Q: What does r2SCAN meta-GGA give for the copper selenide Cu4Se3 (P6_3/m)?
A: The density ρ is 5.39 g/cm3, the decomposition energy (negative if stable) is 31 meV/atom, the atomization energy per atom is 3.47 eV/atom and the density of states at the Fermi level is 0.77 per eV per atom.

Q: What does r2SCAN meta-GGA give for Tb2SeS (R3m)?
A: The density ρ is 7.80 g/cm3, the decomposition energy (negative if stable) is -6 meV/atom and the density of states at the Fermi level is 0.13 per eV per atom.

Task: estimate the r2SCANh result for the potassium molybdenum oxide KMo2O5 (Immm).
Answer: density ρ 4.62 g/cm3 and decomposition energy (negative if stable) 205 meV/atom

Q: What does HSE06+D3 give for NdYSeS2 (Pnma)?
A: The density ρ is 5.57 g/cm3 and the decomposition energy (negative if stable) is -16 meV/atom.

Q: What does r2SCAN+U give for the strontium calcium copper fluoride SrCa8Cu7F32 (Pmmm)?
A: The density ρ is 3.94 g/cm3 and the decomposition energy (negative if stable) is 27 meV/atom.

Task: estimate the r2SCAN meta-GGA result for ordered Cd0.125Zn0.875P2 (C2).
Answer: density ρ 3.67 g/cm3, decomposition energy (negative if stable) 4 meV/atom and atomization energy per atom 3.04 eV/atom

Q: What does r2SCAN meta-GGA give for intermetallic Ca2Au9Zn2Sn (C222)?
A: The density ρ is 12.94 g/cm3, the decomposition energy (negative if stable) is 33 meV/atom, the atomization energy per atom is 3.37 eV/atom and the density of states at the Fermi level is 0.38 per eV per atom.

Task: estimate the r2SCAN meta-GGA result for ErGa6 (P4/nbm).
Answer: density ρ 7.49 g/cm3, decomposition energy (negative if stable) -5 meV/atom and density of states at the Fermi level 0.16 per eV per atom

Task: estimate the r2SCAN meta-GGA result for intermetallic V3Ni10Al (C2/m).
Answer: density ρ 8.24 g/cm3, decomposition energy (negative if stable) 42 meV/atom, atomization energy per atom 4.84 eV/atom and density of states at the Fermi level 0.56 per eV per atom

Q: What does r2SCAN meta-GGA give for La2AsO2 (P-3m1)?
A: The density ρ is 6.01 g/cm3, the decomposition energy (negative if stable) is 118 meV/atom, the atomization energy per atom is 6.15 eV/atom and the density of states at the Fermi level is 0.33 per eV per atom.

Q: What does r2SCAN meta-GGA give for Ir3Sb2Te6 (R-3)?
A: The density ρ is 9.55 g/cm3, the decomposition energy (negative if stable) is 78 meV/atom, the atomization energy per atom is 3.94 eV/atom and the density of states at the Fermi level is 0.85 per eV per atom.

Task: estimate the r2SCAN meta-GGA result for intermetallic Nb5Au2Zn (Pmm2).
Answer: density ρ 11.09 g/cm3, decomposition energy (negative if stable) 92 meV/atom, atomization energy per atom 5.11 eV/atom and density of states at the Fermi level 0.76 per eV per atom